Simulation summary

HSE gives Ti2MoSn (Ama2, no. 40) a computed band gap of 0.0 eV.

HSE predicts that Cs3GaF6 (P-1) has a computed band gap of 8.2 eV.